Calculated properties

[r2SCAN+D3(BJ)] W2Mo2SSe7 (Pm), +4.5% biaxial strain in the (001) plane: direction-averaged hole mass mh (harmonic mean) = 0.682 mₑ, E(ε) − E(0) = 55.93 meV per atom, average in-plane stress (σxx + σyy)/2 (tensile > 0) = 9.329 GPa
[r2SCAN+SOC] MgSnSiO5 (Amm2), uniaxial strain ∥ [001]: +2.4%: direction-averaged hole mass mh (harmonic mean) = 2.837 mₑ, E(ε) − E(0) = 4.116 meV per atom, uniaxial tensile stress (negative in compression) = 4.871 GPa